Calculated properties

We ran LDA on rhombohedral SnPbP$_2$ (R3m) and found that its harmonic mean of the directional hole effective masses is 0.384 m₀.

When anatase-type iridium oxide is calculated with rSCAN (remark: doubtful: it includes the strain energy of another functional's geometry), the relative total energy (Pa$\bar{3}$ phase taken as zero) is 235.0 meV per atom.

We ran WC on trigonal Hg$_2$LiNaTe$_2$ (P$\bar{3}$m1) and found that its density of electronic states g(E) within roughly 0.2 eV on either side of the Fermi level is 0.425 states/eV per atom.

When hexagonal boron nitride (BN) (P$\bar{6}$m2) is calculated with LDA, the G$_H$ is 99.10 GPa, the E$_{VRH}$ is 242.3 GPa, the elastic stiffness coefficient c$_{11}$ is 931.7 GPa, the elastic stiffness coefficient c$_{12}$ is 226.5 GPa and the elastic stiffness coefficient c$_{13}$ is 0.55 GPa. Experimentally, BN (cubic, F-43m) has a shear modulus of 405 GPa (polycrystal, 298 K, binderless sintered, grain size 2-12 um). Experimentally, BN (hexagonal, P63/mmc) has a Young's modulus of 85.495 GPa (ceramic, 298 K, hot-pressed, parallel to pressing).

When Al3As2Sb (C2221) is calculated with PBE, the volume per atom is 26 Å³/atom.

We ran HSE03 on rhombohedral potassium sodium niobate (KNaNb$_2$O$_6$) (R3m) (applied [0001]–[1$\bar{1}$00] shear of +2.4%) and found that its calculated band gap is 3.4 eV.

When orthorhombic LaNaI$_4$ (Pmc2$_1$) is calculated with LDA, the length of lattice vector a is 4.671 Å, the b is 8.080 Å, the lattice parameter c is 11.68 Å, the ρ is 5.042 g/cm3 and the mean distance to the closest neighbouring atom is 3.154 Å.

When Zn3SeTe2 (P3m1) is calculated with HSE06, the calculated minimum direct energy gap is 1.629 eV.

We ran PET-OMat-S (machine-learned potential) on tetragonal InAg (P4/mmm) (+1.2% equibiaxial strain in (001)) and found that its frequency of the lowest Γ-point optical mode (negative values denote imaginary frequencies) is 70.58 cm⁻¹.

When C15 Laves phase BaPd2 (Fd-3m) (+2.4% biaxial strain in the (001) plane) is calculated with PBEsol (remark: doubtful), the density of electronic states g(E) within roughly 0.2 eV on either side of the Fermi level is 0.228 states/eV per atom.

When alpha-titanium is calculated with LAK, the density of electronic states g(E) within roughly 0.2 eV on either side of the Fermi level is 0.848 states/eV per atom.

When trigonal VTa$_3$Se$_8$ (P3m1) is calculated with PBE+D3(BJ), the heat of formation is -0.8 eV/atom.

We ran PBE on monoclinic Mo$_2$Ta$_2$HfC$_5$ (C2/m) and found that its length of lattice vector a is 10.55 Å, its b is 3.141 Å, its lattice parameter c is 7.739 Å, its ρ is 11.79 g/cm3, its mean distance to the closest neighbouring atom is 2.178 Å and its lattice angle β of the conventional cell is 119.6 degrees.

When beta-tin silicon is calculated with SCC-DFTB (tight binding), the density of electronic states g(E) within roughly 0.2 eV on either side of the Fermi level is 0.403 states/eV per atom, the Fermi-surface average of v$_F$ is 10.90 10⁵ m/s and the relative total energy (Pm$\bar{3}$m phase taken as zero) is 59.01 meV per atom.

We ran PBE on trigonal TiCoTa (P3m1) and found that its density of electronic states g(E) within roughly 0.2 eV on either side of the Fermi level is 1.451 states/eV per atom, its Fermi-surface average of v$_F$ is 1.990 10⁵ m/s, its spin polarization near the Fermi level is 20.76 % and its maximum local spin moment is 0.575 μB.

We ran BLYP on monoclinic Hf$_8$C$_3$N$_3$ (Cm) (Cm site ordering, fraction of unlike pairs = 67%) (remark: doubtful: it includes the strain energy of another functional's geometry) and found that its heat of formation is -1.2 eV/atom.